First-principles data

Formula & Symmetry & System & Theory & Remark & Energy change ΔE on forming the pair from isolated defects [eV] \\
\hline
LaW8C9 & R3m, No. 160 & two solute atoms far from each other & PBEsol & doubtful & -0.772 \\
Pd3Nb6S16Br2 & Cm, No. 8 & near pair & optB88-vdW & doubtful: it includes the strain energy of another functional's geometry & -0.263 \\
Pt6NbAl8 & Cm, No. 8 & middle dopant pair & CHGNet 0.3.0 (machine-learned potential) & - & 0.112 \\
Cd3Zn6Se3AsTe5 & Cm & far pair & CHGNet 0.3.0 (machine-learned potential) & - & 0.024 \\
Sn3Bi12S19Cl2 & Cm & close pair & rVV10 & doubtful & 0.151 \\
NaHg5S6 & P1 & close pair & rVV10 & - & -0.009 \\
Ga5SiP2As3Sb & P1, No. 1 & near pair & CHGNet 0.3.0 (machine-learned potential) & - & -0.001 \\
Mg6La3Zn3AsP8 & P31m & close pair & HSE06 & doubtful: the cell, or its vacuum, may be too small for this result & 0.014 \\
Ta4BiS7 & Cm, No. 8 & middle dopant pair & r²SCAN+D3(BJ) & doubtful: the reference from which the result counts may be unsound & 0.097 \\
Ti9Ge2Te16 & Cm, No. 8 & near pair & HSE06 & doubtful: it includes the strain energy of another functional's geometry & 0.007 \\
SrHf14Si9 & Cm, No. 8 & near pair & SCAN+rVV10 & doubtful: it includes the strain energy of another functional's geometry & -0.498 \\
Cd5RuTe6 & P1, No. 1 & near pair & r2SCAN & doubtful: it includes the strain energy of another functional's geometry & -0.821 \\